{"formula": "quaternary Heusler CrFeCoGa", "sg": "F-43m", "xc": "LDA", "formation enthalpy [eV atom⁻¹]": -0.14}
{"formula": "In3Ga2Al2N7", "sg": "No. 119", "xc": "r²SCAN", "formation enthalpy [eV atom⁻¹]": -0.62}
{"formula": "CsCdGaCl6", "sg": "No. 149", "xc": "GGA-PBEsol", "formation enthalpy [eV atom⁻¹]": -1.38}
{"formula": "Pb2ZrTaO6", "sg": "No. 160", "xc": "rSCAN", "formation enthalpy [eV atom⁻¹]": -2.53}
{"formula": "Ta2V4AsP5", "sg": "No. 8", "xc": "GGA-PBEsol", "formation enthalpy [eV atom⁻¹]": -0.88}
{"formula": "Mg2CdZnSe4", "sg": "No. 160", "xc": "rVV10", "formation enthalpy [eV atom⁻¹]": -0.82}
{"formula": "CdGeAsP", "sg": "No. 24", "xc": "r²SCAN", "formation enthalpy [eV atom⁻¹]": -0.16}
{"formula": "Sr2Li2HfSe5", "sg": "No. 12", "xc": "r2SCAN+D3(BJ)", "formation enthalpy [eV atom⁻¹]": -1.86}
{"formula": "AgTeS", "sg": "No. 1", "xc": "PET-OMat-S (machine-learned potential)", "formation enthalpy [eV atom⁻¹]": 0.04}
{"formula": "TiMo2Ga9", "sg": "No. 69", "xc": "r2SCAN+rVV10", "formation enthalpy [eV atom⁻¹]": -0.23}
{"formula": "BaPtBiO6", "sg": "No. 149", "xc": "r²SCAN", "formation enthalpy [eV atom⁻¹]": -1.31}
{"formula": "PtPdCoNi", "sg": "No. 74", "xc": "HSE06", "formation enthalpy [eV atom⁻¹]": -0.41}
{"formula": "GeS2O8", "sg": "C2/m", "xc": "rVV10", "formation enthalpy [eV atom⁻¹]": -1.24}
{"formula": "LiInSb", "sg": "No. 164", "xc": "r²SCAN", "formation enthalpy [eV atom⁻¹]": -0.44}
{"formula": "Sn5SiAs6", "sg": "Cm", "xc": "PET-MAD-S 1.6+D3(BJ) (machine-learned potential)", "formation enthalpy [eV atom⁻¹]": -0.05}
{"formula": "Li2PbGeS4", "sg": "No. 121", "xc": "MS0", "formation enthalpy [eV atom⁻¹]": -0.90}
{"formula": "Al7P2As2Sb3", "sg": "No. 119", "xc": "PET-MAD-S 1.6 (machine-learned potential)", "formation enthalpy [eV atom⁻¹]": -0.44}
{"formula": "TaMo5Rh2", "sg": "P-4m2", "xc": "r2SCAN+SOC", "remark": "doubtful: it includes the strain energy of another functional's geometry", "formation enthalpy [eV atom⁻¹]": -0.07}
{"formula": "SnGe7Si4", "sg": "No. 1", "xc": "GGA-PBEsol", "remark": "doubtful: it relaxed to a cell whose proportions differ from the given one's by over 8%", "formation enthalpy [eV atom⁻¹]": 0.03}
{"formula": "CaAlIn5", "sg": "P4/mmm", "xc": "AM05", "formation enthalpy [eV atom⁻¹]": -0.14}
{"formula": "ZnCd2SSe2", "sg": "No. 156", "xc": "LAK", "remark": "doubtful: it includes the strain energy of another functional's geometry", "formation enthalpy [eV atom⁻¹]": -0.62}
{"formula": "Cs2ThCl4IBr", "sg": "No. 8", "xc": "r²SCAN", "formation enthalpy [eV atom⁻¹]": -2.33}
{"formula": "CsAuCl6", "sg": "R-3", "xc": "PET-MAD-S 1.6 (machine-learned potential)", "formation enthalpy [eV atom⁻¹]": -0.78}
{"formula": "tetragonal VIr", "xc": "GGA-PBEsol", "formation enthalpy [eV atom⁻¹]": -0.50}